According to DFT-PBEsol, a neutral oxygen vacancy (site 4 of 4) in NaMoO₂ in P1̄ (simulation box of 32 atoms) has a N(E) within ~0.4 eV of E_F of 0.108 states/eV per atom. According to WC, a lead atom occupying a silver lattice site in Ag₂IrF₆ in P3̄1m (dopant: Pb, 16.7%) has a N(E) within ~0.4 eV of E_F of 0.664 states/eV per atom, a spin polarization near the Fermi level of -30.69 %, a net spin magnetisation per cell of 1.997 μ_B and a max. atomic spin moment m_s of 0.437 μ_B. At the DFT-PBEsol level, a neutral oxygen interstitial in SrPdAg₄ in F4̄3m (simulation box of 24 atoms) shows a N(E) within ~0.4 eV of E_F of 0.293 states/eV per atom. According to DFT-r2SCAN, a neutral Pd-on-Mg antisite in SrMgPdSi2 in I-4m2 (25-atom cell) has a N(E) within ~0.4 eV of E_F of 0.381 states/eV per atom. At the OFR2 level, Sc5SeS5 in P-1 shows a N(E) within ~0.4 eV of E_F of 0.390 states/eV per atom. At the r2SCAN+D3(BJ) level, a mercury atom occupying a zinc lattice site in Pt₅PdZn₂ in Pbam (sublattice concentration 1/8) shows a N(E) within ~0.4 eV of E_F of 0.777 states/eV per atom. At the r2SCAN+SOC level, Ir₂Zn₂Ga in P4/mbm shows a N(E) within ~0.4 eV of E_F of 0.285 states/eV per atom. At the r2SCAN+rVV10 level, a neutral tellurium vacancy (4-fold site) in NiAuTe₄ in P2/m (simulation box of 24 atoms) shows a N(E) within ~0.4 eV of E_F of 0.490 states/eV per atom. According to DFT (LDA), a neutral lanthanum-on-calcium antisite defect in Ca₂La₄As₃N₂ in I4/mmm (simulation box of 33 atoms) has a N(E) within ~0.4 eV of E_F of 0.252 states/eV per atom. According to DFT-PBEsol, ScS in P6₃/mmc has a N(E) within ~0.4 eV of E_F of 0.596 states/eV per atom. According to DFT-PBEsol, MnNi in Pmma has a N(E) within ~0.4 eV of E_F of 1.452 states/eV per atom, a spin polarization near the Fermi level of 9.72 % and a max. atomic spin moment m_s of 0.292 μ_B. According to optPBE-vdW, a neutral platinum vacancy in Mn₂PtNi₅ in Pbam (simulation box of 32 atoms) has a N(E) within ~0.4 eV of E_F of 1.185 states/eV per atom, a spin polarization near the Fermi level of 13.65 %, a net spin magnetisation per cell of 36.45 μ_B and a max. atomic spin moment m_s of 3.283 μ_B.